| crystal | space group | case | functional | result |
|---|---|---|---|---|
| WIr2Rh | Amm2 | neutral W vacancy (site 1 of 2), 32-atom cell | HSE06 | N(E) within ~0.4 eV of EF 0.419 states/eV per atom |
| Pd4Cu3Sn2 | C2/m | neutral Sn-on-Cu antisite (next to 8 Pd and 4 Sn), 36-atom cell | HSE06 | N(E) within ~0.4 eV of EF 0.286 states/eV per atom |
| Ba₄Ni | Fdd2, orthorhombic | - | optPBE-vdW | N(E) within ~0.4 eV of EF 1.006 states/eV per atom |
| Au2Al | I41/amd | neutral Au-on-Al antisite, 30-atom cell | PBEsol | N(E) within ~0.4 eV of EF 0.328 states/eV per atom |
| ZrNi6Ge6 | P-31m | Ga substituting for Ge (site 2 of 3), 1 in 18 | HSE06 | N(E) within ~0.4 eV of EF 0.432 states/eV per atom |
| SrLa3Au4 | P4/mmm | neutral La vacancy (site 3 of 3), 32-atom cell | r2SCAN+SOC | N(E) within ~0.4 eV of EF 0.734 states/eV per atom |
| AgAu₉Cu₈ | Cm, monoclinic | well-separated dopants | PBEsol | N(E) within ~0.4 eV of EF 0.311 states/eV per atom |
| Sr2CoO2Cl2 | I4/mmm | Al substituting for Co, 1 in 5 | BEEF-vdW | N(E) within ~0.4 eV of EF 0.243 states/eV per atom; spin polarization near the Fermi level -70.56 %; total magnetization of the cell 9.211 Bohr magnetons; largest single-site spin moment (m_max) 2.085 Bohr magnetons |
| HfN₄NbTi₂ | P4mm, tetragonal | Fe_Ti center (site 1 of 2), 1 out of 8 | v2-sregTM | N(E) within ~0.4 eV of EF 0.405 states/eV per atom; spin polarization near the Fermi level -5.24 %; total magnetization of the cell 3.186 Bohr magnetons; largest single-site spin moment (m_max) 3.063 Bohr magnetons |
| AsP₂Sc₄Se | P4/mmm, tetragonal | - | HSE06 | N(E) within ~0.4 eV of EF 0.183 states/eV per atom; Voigt–Reuss–Hill shear modulus 69.17 GPa; aggregate Young's modulus Y (VRH) 168.7 GPa; highest Γ-point phonon frequency of the simulation cell 301.8 cm^-1; alloy formation enthalpy from the Pm3̄m parent compounds Sc₄As₃Se and Sc₄P₃Se 6.419 meV per atom; Hill-averaged Poisson ratio 0.219 |
| Ni₄P₂Ta | P4₂/mnm, tetragonal | Va_P⁰ center, 28-atom host supercell | HSE06 | N(E) within ~0.4 eV of EF 0.499 states/eV per atom |
| PtPd9Au2 | P4/mmm | neutral Au vacancy, 24-atom cell | AM05 | N(E) within ~0.4 eV of EF 1.559 states/eV per atom |
| InMg₁₄Sn | P4/mmm, tetragonal | Nᵢ⁰ center, 32-atom host supercell | TM | N(E) within ~0.4 eV of EF 0.405 states/eV per atom |
| β-diniobium carbide | - | Sc_Nb center, 1 out of 18 | PBEsol | N(E) within ~0.4 eV of EF 0.548 states/eV per atom |
| γ-titanium aluminide | - | Mg_Al center, doped with 12.5% magnesium | PBEsol | N(E) within ~0.4 eV of EF 0.940 states/eV per atom |
| Au₂Nb | P6/mmm, hexagonal | Ag_Nb center, 1 out of 9 | HSE06 | N(E) within ~0.4 eV of EF 0.318 states/eV per atom |